Calculated properties

## Cu3Au(111) on CaCO3(10−14) (calcite structure)
r2SCAN+rVV10 results
remark: this method failed a lab check: a work of adhesion's change between two substrates
work of separation: 0.57 J m-2
work of adhesion W_ad (at most 2γ_metal): 0.57 J m-2
contact angle: 130 °

## Al0.9375Ga0.0625N/In0.125Al0.625Ga0.25N on AlN(10−10)
HSE06 + spin-orbit coupling results
remark: this method failed a lab check: barrier for holes
VBM of Al0.9375Ga0.0625N relative to In0.125Al0.625Ga0.25N: -0.554 eV